Simulation summary

According to DFT (r2SCAN), ZnCdMg₃₀O₃₂ (P4/mmm, #123) has a bulk modulus of 167 GPa. According to DFT (r2SCAN), Pt₅RhV₂ (Amm2, #38) has a bulk modulus of 258 GPa. According to r2SCAN+U, VCaF₆ (P-1, #2) has a bulk modulus of 8 GPa. At the DFT (r2SCAN) level, CuHf₂Ge₂ (C2/m, #12) shows a bulk modulus of 149 GPa. At the r2SCAN+U+rVV10 level, β-titanium tribromide shows a bulk modulus of 15 GPa. According to DFT (r2SCAN), La13Zn2 (P-1) has a bulk modulus of 24 GPa. According to DFT (r2SCAN), La6ZnGa (I4/mmm) has a bulk modulus of 34 GPa. According to DFT (r2SCAN), Pt₃TiCa₂Si₄ (P-4m2, #115) has a bulk modulus of 126 GPa. At the DFT (r2SCAN) level, IrCo (P-6m2, #187) shows a bulk modulus of 287 GPa. According to r2SCAN+U, NiZnGeO₄ (P4₁22, #91) has a bulk modulus of 193 GPa. According to DFT (r2SCAN), MgCdS2 (I-42d) has a bulk modulus of 60 GPa. According to r2SCAN+U+rVV10, MnAl2Br2Cl6 (C2/m) has a bulk modulus of 10 GPa. According to DFT (r2SCAN), GaV₄Ti (Cmmm, #65) has a bulk modulus of 125 GPa. At the r2SCAN+U level, NiMn₂V₃P₆O₂₄ (R3, #146) shows a bulk modulus of 136 GPa. According to DFT (r2SCAN), potassium tetraperoxochromate(V) (I-42m, #121) has a bulk modulus of 40 GPa. At the DFT (r2SCAN) level, Zn₂Ni₉Ti (P4/mmm, #123) shows a bulk modulus of 200 GPa.